{"formula": "Bi2TeS2", "sg": "No. 166", "case": "(0001) surface plane", "xc": "r²SCAN+rVV10", "VBM depth below vacuum [eV]": 6.45}
{"formula": "Os2Al3", "sg": "I4/mmm", "xc": "Ziman's formula (on r²SCAN's electron-phonon coupling, with PBEsol's spin-orbit correction)", "d ln ρ_e-ph/dT at T = 300 K (r2SCAN, SOC-corrected where applicable) [% per K]": 0.384}
{"formula": "CsGaS2-mC16", "sg": "C2/c", "case": "(010) surface", "xc": "r²SCAN", "VBM depth below vacuum [eV]": 4.90}
{"formula": "Bi2Sb2Te3Se3", "sg": "No. 160", "case": "temperature: 600, bands: hse06, doping: 19", "xc": "Boltzmann transport with scattering in proportion to the density of states (r²SCAN's bands fitted to HSE06's, with spin-orbit coupling)", "thermopower at n = 10¹⁹ cm⁻³ and T = 600 K with a scattering rate proportional to the density of states [μV K⁻¹]": -127, "Seebeck coefficient α at n_h = 10¹⁹ cm⁻³ and T = 600 K with relaxation time τ ∝ 1/DOS [μV K⁻¹]": 97}